Simulation summary

r2SCAN predicts that Ni3RhCu in P21/m has a resistivity–mean free path product along the worst axis of 11.9 ×10⁻¹⁶ Ω m² and a transport spin polarization of 56 %.